Computed values

Calculations on C14 CaMg2 with WC yield a near-Fermi-level density of states (DOS, window half-width ≈ 0.4 eV) of 0.681 states/eV per atom.
Calculations on Ti8C5 in R-3m (+1.5% uniaxial strain along [0001]) with RPBE yield a near-Fermi-level density of states (DOS, window half-width ≈ 0.4 eV) of 0.513 states/eV per atom.
Calculations on Zr3NbO8 in Pmmm, #47 with rSCAN (remark: doubtful) yield a near-Fermi-level density of states (DOS, window half-width ≈ 0.4 eV) of 0.330 states/eV per atom.
Calculations on SbB2N3 in R32 (on the lattice of AlB2N3) with rVV10 yield a near-Fermi-level density of states (DOS, window half-width ≈ 0.4 eV) of 0.078 states/eV per atom.
Calculations on Mn3IrCu2Al6 in P2/m, #10 (at 4.5 GPa) with revTPSS yield a near-Fermi-level density of states (DOS, window half-width ≈ 0.4 eV) of 0.433 states/eV per atom, a spin polarization around the Fermi energy of -15.92 % and a largest local magnetic moment (spin contribution) of 2.189 Bohr magnetons.
Calculations on ZrCr2MoN4 in P3m1, #156 (P3m1 order with 6% unlike pairs) with PBEsol (remark: doubtful: the run may have ended in a false, metastable or unconverged electronic or spin state) yield a near-Fermi-level density of states (DOS, window half-width ≈ 0.4 eV) of 0.593 states/eV per atom and an energy relative to the P3m1 ordering with 12% unlike pairs of 7.768 meV/atom.
With LDA, we obtain for VTa2NbSe8 in Pmmm, #47 a near-Fermi-level density of states (DOS, window half-width ≈ 0.4 eV) of 0.646 states/eV per atom, a spin polarization around the Fermi energy of 9.30 % and a largest local magnetic moment (spin contribution) of 0.577 Bohr magnetons.
With rev-vdW-DF2, we obtain for Ti6AlSiC4 in P-6m2, #187 (remark: doubtful: the average over energy may be far from the value at the Fermi level itself, and can even change the other way) a near-Fermi-level density of states (DOS, window half-width ≈ 0.4 eV) of 0.325 states/eV per atom.